Computed values

yttrium and niobium co-doped HfO<sub>2</sub>, monoclinic P21/c polymorph, 3.12% and 3.12% of cation sites respectively, 0 GPa, Hf<sub>30</sub>YNbO<sub>64</sub> quasirandom supercell, single configuration / r2SCAN+rVV10 / one third of the trace of the static dielectric tensor at fixed strain: 17.8 / smallest principal static relative permittivity, strain-clamped: 14.4 / intermediate principal clamped static permittivity ε^S: 18.6 / largest principal static ε<sub>r</sub> at constant strain: 20.3
wurtzite-type AlN with La substituting 25% of the cations in c-axis-oriented columns, supercell of Al<sub>36</sub>La<sub>12</sub>N<sub>48</sub>, σ<sub>ij</sub> = 0 for all components / DFT (LDA) (remark: not checked against measurements) / unit-cell parameter a: 3.281 angstrom / c: 5.224 angstrom
Si(111) whose top-layer Si atoms each carry one H, etch step (*Si)SiH3 → *SiH + SiH2(g) (SiH2 leaving), 1.15 nm^2 surface supercell / rev-vdW-DF2//r2SCAN+rVV10 (remark: r2SCAN+rVV10 missed its lab check on barriers; a structure isn't fully relaxed; no saddle was found) / energy barrier: 2.77 eV
N(CH<sub>3</sub>)<sub>3</sub>/Cu(111) / r2SCAN+rVV10//rev-vdW-DF2 (remark: the same calculation in rev-vdW-DF2 missed its lab check) / adsorption energy E<sub>ads</sub> (negative = bound): -1.06 eV / formation energy (gas-phase references: CH<sub>4</sub>, NH<sub>3</sub>, H<sub>2</sub>): 1.90 eV
gas-phase dissociative ionization e⁻ + RhCp(C4H6) → Rh(C4H6)⁺ + Cp + 2 e⁻, ligand: butadiene / PBE0-D3(BJ)//ωB97X-D3(BJ) (remark: not checked against measurements) / thermochemical threshold at 0 K: 10.52 eV
amorphous indium-gallium oxide (3:1 In:Ga), O atom (bonded to 3 Ga at 1.85 to 2.14 Å), pristine, quenched model 4 / DFT (r2SCAN) (remark: such values missed their lab check; a learned potential made the glass) / ¹⁷O QCC (C_Q): 3.96 MHz / quadrupolar asymmetry: 0.76
parallel bilayer of MoSe2 on WSe2 midway between AbA BcB and AbA CaC stacking, site order bottom to top, uppercase = anion, coherently strained layers, symmetric double-gate doping, T<sub>el</sub> = 300 K, fixed ions / rev-vdW-DF2 (remark: not checked against measurements) / electronic free energy vs. AbA BcB stacking at 3×10¹³ e⁻/cm²: 16.90 meV per unit cell
gas-phase reaction ZrCp2Me2 + HF → ZrCpMe2F + CpH / transition-state theory on r2SCAN-D4//PBE0-D3(BJ) (remark: not checked against measurements; the barrier from the reactants' complex may be much higher) / log10 of the effective first-order rate constant in s⁻¹ for 100 Pa of coreactant at 200 °C: -1.8 / log10 of the effective first-order rate constant in s⁻¹ for 100 Pa of coreactant at 300 °C: -0.9 / log10 of the effective first-order rate constant in s⁻¹ for 100 Pa of coreactant at 400 °C: -0.3
gas-phase dissociative ionization e⁻ + Mn(allyl)2 → Mn(allyl) + allyl⁺ + 2 e⁻ / ωB97M-V//ωB97X-D3(BJ) (remark: not checked against measurements; a ground state's spin is unsure) / thermochemical threshold at 0 K: 10.24 eV
Na adatom on free-standing graphene with a H-passivated six-atom pore (one ring missing), one H on each of the 6 rim atoms / HSE06+rVV10 on r2SCAN+rVV10 geometries (remark: not checked against measurements) / energy barrier for passing through the monolayer from the landing site: 1.21 eV
polar orthorhombic (Pca21) Hf0.5Zr0.5O2 with Ti on 6.25% of the cation sites, (001) film at +3% biaxial strain, one quasi-random Hf15Zr15Ti2O64 cell / r2SCAN+rVV10 / mean Z* of Ti: 5.27 e / mean Z* of Hf: 5.29 e / mean Z* of Zr: 5.35 e / mean Z* of O: -2.66 e
B on Ta's site in amorphous Ta50Si20N30, mean over sites / RPBE on r2SCAN geometries (remark: not checked against measurements; a learned potential made the glass; sites were chosen for an easy hop of the host's atom) / energy barrier for hopping into an adjacent Ta vacancy: 1.15 eV
methylated a-SiO<sub>2</sub> (SiOCH model) with 2.8 Si-CH<sub>3</sub> and 1.4 OH per nm², tris(tert-butoxy)(hydroxy)silane adsorbed, simulation cell cross-section 1.45 nm² / transition-state theory on optB88-vdW//r2SCAN+rVV10 (remark: not checked against measurements; one patch of a glass that a learned potential made; the slab may have a lower form) / Arrhenius parameter E<sub>a</sub> of molecular desorption at 250 °C: 1.27 eV / base-10 logarithm of the rate constant for desorption of the intact molecule in s⁻¹ at 150 °C: 4.8 / base-10 logarithm of the rate constant for desorption of the intact molecule in s⁻¹ at 250 °C: 7.7 / base-10 logarithm of the rate constant for desorption of the intact molecule in s⁻¹ at 350 °C: 9.7 / base-10 logarithm of the rate constant for desorption of the intact molecule in s⁻¹ at 450 °C: 11.1
Si<sub>2</sub>H<sub>6</sub> on F-precovered Mo(110) (7.1 F/nm²), cell cross-section 1.12 nm^2 / RPBE//rev-vdW-DF2 (remark: the same calculation in rev-vdW-DF2 missed its lab check on clean surfaces; the layer rearranges into a higher form than its reference, and a lower one may exist; an adsorbate has partly split; an adsorbed state may be short-lived; it may split as it lands) / adsorption energy E<sub>ads</sub> (negative = bound): -1.13 eV
reaction Rh(CH2CHCHCH2)Cp(g) + 2 HCHO(g) → Rh(s) + 9/2 C2H2(g) + 2 CO(g) + 3 H2(g) / optB88-vdW//rev-vdW-DF2 (remark: this method missed its lab check, putting depositions too far uphill) / electronic energy of reaction: 9.77 eV / Gibbs reaction energy at 200 °C, all gases at 1 bar each: 4.21 eV / Gibbs reaction energy at 300 °C, all gases at 1 bar each: 3.24 eV / Gibbs reaction energy at 400 °C, all gases at 1 bar each: 2.26 eV
Mg and Ge co-doped wurtzite GaN (4.17% and 4.17% of cation sites, respectively), 0 GPa, Ga<sub>44</sub>Mg<sub>2</sub>Ge<sub>2</sub>N<sub>48</sub> quasirandom supercell, single configuration / DFT (PBEsol) (remark: the same calculation in r2SCAN+rVV10 missed its lab check) / ε<sub>∞</sub> perpendicular to c: 5.82 / high-frequency dielectric constant parallel to the c axis: 6.00
baddeleyite (ZrO<sub>2</sub>), F<sub>i</sub>-Cl<sub>O</sub> pair, net charge +2, at the O lattice position having 3 Zr atoms 2.05 to 2.16 Å away / DFT (r2SCAN) (remark: such values missed their lab check, which had only other elements) / initial-state Zr 3d core-level binding energy shift relative to the pristine crystal for an atom 2.1 Å from the defect center: 0.72 eV / initial-state Zr 3d core-level binding energy shift relative to the pristine crystal for an atom 2.3 Å from the defect center: 0.71 eV / initial-state Zr 3d core-level binding energy shift relative to the pristine crystal for an atom 2.8 Å from the defect center: 0.59 eV / initial-state Zr 3d core-level binding energy shift relative to the pristine crystal for an atom 3.5 Å from the defect center: 0.60 eV
hydroxylated monoclinic HfO2(-111), with 2.3 terminal OH and 2.3 bridging OH per nm², Hf atom (bonded to O and 11 C, and to O of the surface) of intact adsorbed Hf(MeCp)2Me(OMe), coverage 0.76 per nm² / r2SCAN on r2SCAN+rVV10 geometries / Bader effective charge of hafnium in the ground state: 2.22 e / net Bader charge of the core-ionized hafnium atom, core-hole charge included: 2.10 e / adsorbate's uptake of Bader electrons in response to core ionisation (overstates the charge transfer): 0.14
gas-phase reaction AlMe2Cl(OH2) → AlMe2Cl + H2O / ωB97M(2)//PBE0-D3(BJ) (remark: this method missed its lab check) / bond dissociation energy at 298 K (as an enthalpy): 79.3 kJ/mol
bare WC(0001), ending in W, reaction Hf(NMe2)4 → Hf(NMe2)3* + NMe2* (Hf(NMe2)4 = tetrakis(dimethylamido)hafnium), simulation cell cross-section 0.88 nm² / rev-vdW-DF2//r2SCAN+rVV10 (remark: r2SCAN+rVV10 missed its lab check on barriers; crowded by its periodic images) / barrier height measured from the adsorbed state: 0.97 eV / saddle-point energy relative to the isolated reactants: -2.62 eV
gaseous GeFCl2, name: dichlorofluorogermyl radical / PBE0-D3(BJ)//ωB97X-D3(BJ) (remark: not checked against measurements) / IE_v: 10.10 eV / adiabatic ionization energy: 8.93 eV / electron affinity (vertical): 2.83 eV / adiabatic electron affinity (AEA): 3.72 eV / anion vertical electron detachment energy (VEDE): 4.35 eV
amorphous In-Ga-Zn oxide (In:Ga:Zn = 5:1:6), 13 O atoms (those within 4 Å of the defect) at an O vacancy (charge 0; the missing O was bonded to 2 In, 1 Ga and 1 Zn; nearest metals Ga at 1.6 Å, In at 1.8 Å, Zn at 2.3 Å, In at 2.7 Å and In at 3.5 Å) / DFT (r2SCAN) (remark: not checked against measurements; a learned potential made the glass) / mean initial-state O 1s core-level shift (CLS) in binding energy vs. the same atoms without the defect: -0.01 eV
isolated slab with 4 metal-atom layers built from bulk ferroelectric Pca21 Hf<sub>0.5</sub>Zr<sub>0.5</sub>O<sub>2</sub> in the (010) orientation, polar c axis, layer-by-layer Hf/Zr ordering, 2 adsorbed H<sub>2</sub>O per face per 27 Å² surface unit cell / r2SCAN+rVV10 (remark: not checked against measurements; sensitive to the arrangement of H) / abs(E<sub>vac</sub>(top face) − E<sub>vac</sub>(bottom face)): 0.00 eV / ionization energy shift with respect to the bare film (referenced to the bulk band edge, average of both faces): -0.71 eV
reaction SiHF<sub>3</sub>(a) → SiHF<sub>2</sub>(a) + F(a) on PtSi(011), Si termination, b < a < c axis convention / harmonic transition-state theory on optB88-vdW//rev-vdW-DF2 (remark: the same calculation in rev-vdW-DF2 missed its lab check on barriers) / log10 of the rate constant of the forward reaction in s⁻¹ at 200 °C: 2.6 / log10 of the rate constant of the forward reaction in s⁻¹ at 300 °C: 4.2 / log10 of the rate constant of the forward reaction in s⁻¹ at 400 °C: 5.3 / log10 of the reverse reaction rate per site in s⁻¹ at unit coverages and 300 °C: -3.3 / log10 of the reactive sticking probability at 300 °C: -8.7
zinc-blende Si<sub>0.5</sub>Ge<sub>0.5</sub>, Si<sub>i</sub> defect, an ordered alloy, charge +1, spin 1/2, about C1 symmetry, nucleus: Ge with 3 Si at 2.37 to 2.44 Å and 1 Ge at 2.49 Å, 3.5 Å from the atom with the most spin / hybrid DFT (HSE06) (remark: this charge is never the stable one; sensitive to the k-mesh; the isotropic part lacks core polarization) / principal HFCC A(⁷³Ge), smallest in magnitude: -14.3 MHz / ⁷³Ge principal hyperfine coupling constant of intermediate magnitude: -14.6 MHz / principal component of A(⁷³Ge) with the largest absolute value: -33.6 MHz
the reaction CHCNCH* → CHNC* + CH* on Ru(10-11) / harmonic transition-state theory on rev-vdW-DF2 (remark: this method missed its lab check on barriers) / log10 of the rate constant of the forward reaction in s⁻¹ at 200 °C: 6.1 / log10 of the rate constant of the forward reaction in s⁻¹ at 300 °C: 7.4 / log10 of the rate constant of the forward reaction in s⁻¹ at 400 °C: 8.2 / log10 of the reverse reaction rate per site in s⁻¹ at unit coverages and 300 °C: -1.3
Ti<sub>5</sub>Si<sub>3</sub> [P6<sub>3</sub>/mcm], solute Na atoms, rich limits from the elemental reference phases or the onset of spontaneous vacancy formation, neglecting secondary compound phases / RPBE on r2SCAN geometries (remark: not checked against measurements) / equilibrium interstitial diffusion activation energy Q in the Ti-rich limit, measured from its lowest-energy site: 1.55 eV / equilibrium interstitial diffusion activation energy Q in the Si-rich limit, measured from its lowest-energy site: 2.76 eV
W(C<sub>2</sub>H<sub>4</sub>)Br/W(110) / rev-vdW-DF2 / r(C–C) within the adsorbate: 1.53 angstrom
NbC [Fm-3m], vacancy-mediated migration of cobalt, replacing niobium, with a niobium-site vacancy as its partner / DFT (r2SCAN) / Bader charge on Co in the most stable configuration: 0.81 e / magnetic moment of Co in the lowest-energy state: 1.77 μ_B / relaxation volume Ω<sub>rel</sub> of the lowest-energy state: -5.3 Å^3 / d<sub>min</sub>(Co-C) in the lowest-energy configuration: 2.11 angstrom
vacant O site near the boundary between non-crystalline HfO<sub>2</sub> and non-crystalline In<sub>3</sub>GaZn<sub>2</sub>O<sub>8</sub>, 0.5 Å from interface 1 in a-In<sub>3</sub>GaZn<sub>2</sub>O<sub>8</sub>, coordinated by 1 Ga, 1 Hf and 1 Zn / HISS (remark: one site in one model; shallow levels aren't counted; a lower structure may be missing) / equilibrium charge state for E<sub>F</sub> = E<sub>VBM</sub> of a-In<sub>3</sub>GaZn<sub>2</sub>O<sub>8</sub>: 2 e / stable charge state at the CBM of amorphous In<sub>3</sub>GaZn<sub>2</sub>O<sub>8</sub>: 0.00 e
Sb in place of one Ti atom 1.0 Å below the Si-terminated C54-TiSi2(111) surface, axes a < b < c, Sb relaxes off the site / rev-vdW-DF2 (remark: this method missed its lab check on pure metals; the clean surface is partly reconstructed) / Sb-on-Ti defect formation energy E<sub>f</sub> (chemical potentials: gas-phase SbH<sub>3</sub> − 3/2 H<sub>2</sub> for Sb, elemental solid for Ti): 0.58 eV / ΔE<sub>seg</sub> (this site minus the equivalent site at 4.7 Å depth): -2.94 eV
wurtzite ZnO [P6<sub>3</sub>mc], V<sub>Zn</sub>-Al<sub>Zn</sub> pair, charge +1, spin 1, about Cs symmetry, nucleus: Zn with 4 O at 1.94 to 2.00 Å, 2.0 Å from the atom with the most spin, mean of 2 alike, the lower in isotropic coupling's size of 2 such / DD-PBE0 on HSE06 geometries / C<sub>Q</sub>(⁶⁷Zn): 16.6 MHz / Voronoi spin population of the atom: 0.006 electrons